When Fe11Si5 [I4/mmm] is calculated with r2SCAN meta-GGA, the bulk modulus is 240 GPa.
We ran r2SCAN meta-GGA on Y2Cu2Sn [Cmmm] and found that its heat of formation is -0.51 eV/atom.
When a (010) slab of Cs16Hg7SnI8Br24 [Cm] is calculated with r2SCAN meta-GGA (remark: perhaps lowered by a distortion), the surface energy σ is 0.30 J m⁻².
We ran r2SCAN meta-GGA on a (101) slab of LuIn3Al8Sb12 [P1] and found that its surface energy σ is 0.57 J m⁻².